Simulation summary

r2SCAN+rVV10 with HSE06 band edges gives the rhombohedral MoS<sub>2</sub>(0001)/orthorhombic LaFeO<sub>3</sub>(110) heterointerface a valence offset (film less substrate) of 0.43 eV and a conduction offset (film less substrate) of -1.82 eV.
r2SCAN+rVV10 with HSE06 band edges gives C2/m Ga2O3(100) on P-4m2 InGaAs2(001) [zincblende (100)] a valence offset (film less substrate) of -3.60 eV and a conduction offset (film less substrate) of 0.01 eV.